{"compound": "wurtzite GaN with Sc on 50% of the cation sites, with the dopants confined to every second basal plane", "system": "stress-free, Ga24Sc24N48 cell, lowest unconstrained path found for polarization reversal in 48 formula units", "method": "GGA-PBEsol", "remark": "not checked against measurements", "switching barrier [meV per formula unit]": 62.6}
{"compound": "CoCl2 (10-14)", "system": "ligand transfer Cl* + Zn(C2H5)2 → C2H5* + ZnCl(C2H5), which hands C2H5 to a top Co atom (originally bonded to 5 Cl), 1.49 nm² surface cell", "method": "r2SCAN+rVV10", "zero-point correction to the activation barrier (from the adsorbed state) [eV]": -0.03, "zero-point correction to the transition-state energy (relative to the separated reactants) [eV]": -0.03, "zero-point correction to the adsorption energy before reaction [eV]": 0}
{"compound": "wurtzite-structure GaN with 33.3% of its cation sites occupied by Sc", "system": "(0001) film, in-plane biaxial strain -2%, a single quasi-random Ga32Sc16N48 configuration", "method": "r2SCAN+rVV10", "remark": "this method missed its lab check", "optical permittivity perpendicular to c": 5.69, "optical permittivity along c": 5.89}
{"compound": "cluster of 5 Pd atoms on Ru(0001) precovered with 0.25 ML of O at hcp sites in a (2×2) pattern", "system": "most stable configuration found, no reaction with the surface", "method": "GGA-PBEsol", "remark": "the same calculation in r2SCAN+rVV10 missed its lab check; a larger cell may hold a lower, longer shape; rests on an intact structure that is metastable against reacting with the surface", "binding energy per atom against isolated adatoms (positive if bound) [eV]": 0.26, "energy to detach one atom as an isolated adatom [eV]": 0.45, "energy per atom relative to the bulk metal [eV]": 0.52, "binding energy per atom against free atoms (positive if bound) [eV]": 3.93, "energy to split into adsorbed clusters of 3 and 2 atoms [eV]": 0.59}
{"compound": "wurtzite GaN", "space_group": "P63mc", "system": "interstitial As", "method": "G0W0 from r2SCAN + r2SCAN relaxation energies", "remark": "a lower state may be missing; the host's gap may be too narrow; not converged with the cell's size; not checked against measurements", "transition level above valence band (0/-1) [eV]": 2.92}
{"compound": "h-BN", "system": "vacancy–H complex (V_{N}–H_{i}), at the measured lattice, charge +1, spin 1/2, about Cs symmetry, nucleus: B with 3 N at 1.42 to 1.45 Å, 2.5 Å from the atom with the most spin", "method": "HSE", "remark": "this charge is never the stable one; in a test radical the isotropic part was over 25% off the all-electron value", "isotropic ¹¹B hyperfine coupling a [MHz]": 24.1, "axial ¹¹B hyperfine coupling b (A∥ = a + 2b) [MHz]": 1.58}
{"compound": "pair of neutral F and As atoms in vacuum", "system": "lowest-energy electronic solution found, vs. two non-interacting atoms", "method": "scalar-relativistic MP2", "remark": "not checked against measurements", "interaction energy (1.1 Å apart) [eV]": 19.04, "interaction energy (1.2 Å apart) [eV]": 8.340, "interaction energy (1.3 Å apart) [eV]": 2.231, "interaction energy (1.4 Å apart) [eV]": -1.183, "interaction energy (1.5 Å apart) [eV]": -3.006}
{"compound": "aqueous cleavage of the Al-N bond of [Al(OH)3-NH2]⁻ (a cluster model of AlN in an alkali) by H2O2 (keeping its O-O bond)", "system": "pathway with the entering group first bound to the metal, at 1 M etchant with 3 more explicit waters", "method": "LC-ωPBE-D3(BJ)/SMD//B3LYP-D4", "remark": "this method missed its lab check; the change with temperature is unreliable; the metal has fewer neighbors than in many solids, so may react far more easily than its film; the metal may hold too few waters; ωB97M-V's barriers on metals are below measured ones", "log10 of the Eyring rate per bond in s⁻¹ (80 °C, 1 mol/L of etchant)": 6.6}
{"compound": "pair of neutral Mg and Os atoms in vacuum", "system": "lowest-energy electronic solution found, vs. two non-interacting atoms", "method": "scalar-relativistic PBE0", "remark": "not checked against measurements", "interaction energy (0.6 Å apart) [eV]": 727.4, "interaction energy (0.7 Å apart) [eV]": 427.2, "interaction energy (0.8 Å apart) [eV]": 264.6}
{"compound": "amorphous In-Ga-Zn oxide (In:Ga:Zn = 1:4:1)", "system": "O atom (bonded to 3 Ga; 3.56 Å from the defect) at an O vacancy (charge 0; the missing O was bonded to 3 Ga; nearest metals Ga at 1.4 Å, Ga at 1.6 Å, Ga at 2.1 Å, Ga at 2.8 Å and Ga at 3.4 Å)", "method": "LAK on r2SCAN geometries", "remark": "such values missed their lab check; a learned potential made the glass", "quadrupole coupling C_Q of ¹⁷O [MHz]": 5.58}
{"compound": "cubic Y2O3", "space_group": "Ia-3", "system": "substitutional Sb impurity at the Y site (SbY), q = +2, Y site (6 × O, 2.28 Å)", "method": "r²SCAN", "Bader charge of O (mean over 6 atoms 2.0 Å from the defect's centre) [e]": -1.39, "Bader charge of Y (mean over 6 atoms 3.5 Å from the defect's centre) [e]": 2.20, "Bader charge of Y (mean over 3 atoms 4.0 Å from the defect's centre) [e]": 2.20}
{"compound": "amorphous mixed oxide of indium, gallium and zinc in the atomic proportions 2:1:1", "system": "O atom (neighbours Ga at 1.85 Å (which has 4 O), Zn at 1.95 Å (4 O), Zn at 2.05 Å (5 O), Zn at 2.07 Å (4 O); 2.57 Å from the defect) at interstitial H (charge -1; as H on metal; nearest metals Zn at 1.7 Å, Zn at 1.8 Å, In at 2.1 Å, In at 3.1 Å and In at 3.3 Å)", "method": "LAK ΔSCF on r2SCAN geometries", "remark": "not checked against measurements; a learned potential made the glass; usually not the lowest form at this charge; without the cell's charged background, about 0.2 eV higher per unit of positive charge", "core-level O 1s binding-energy shift (relative to its element's mean in the defect-free film) [eV]": 0.24}
{"compound": "free-standing rutile (P42/mnm) TiO2(101) slab with 4 cation layers", "system": "adsorbate-free", "method": "r2SCAN on r2SCAN+rVV10 geometries", "remark": "not checked against measurements; these methods wrongly put other TiO2 phases below rutile", "energy relative to the bulk rutile (P42/mnm) phase [meV per cation]": 473.0}
{"compound": "Mg2Ga5", "space_group": "I4/mmm", "system": "r²SCAN geometry", "method": "LAK", "product ρλ of resistivity and mean free path (constant mean free path, along a) [×10⁻¹⁶ Ω m²]": 16.9, "product ρλ of resistivity and mean free path (constant mean free path, along c) [×10⁻¹⁶ Ω m²]": 30.3, "product ρλ of resistivity and mean free path (constant mean free path, from the conductivity's mean over directions) [×10⁻¹⁶ Ω m²]": 19.8}
{"compound": "amorphous InGaZnO4 of low density (4.75 g/cm³)", "system": "O atom (bonded to 1 Ga and 2 Zn; 2.74 Å from the defect) at an O vacancy (charge +2; the missing O was bonded to 1 In, 1 Ga and 1 Zn; nearest metals Zn at 2.0 Å, In at 2.3 Å, Ga at 2.9 Å, Zn at 3.2 Å and Ga at 3.3 Å)", "method": "r²SCAN", "remark": "such values missed their lab check; a learned potential made the glass", "quadrupole coupling C_Q of ¹⁷O [MHz]": 5.38, "field-gradient asymmetry η": 0.41}
{"compound": "Ag solute at the Σ9 (114)[1-10] STGB in bcc Mo", "system": "solute in place of Mo, solute density per area 1.19 nm⁻²", "method": "r2SCAN + Landauer transport", "remark": "this method missed its lab check on pure metals' clean boundaries; may not be converged", "specific resistance added to the clean boundary's [fΩ m²]": 0.033, "specific resistance [fΩ m²]": 0.924, "mean electron reflection probability [%]": 53.2, "Landauer conductance per area [×10¹⁵ S/m²]": 0.5757}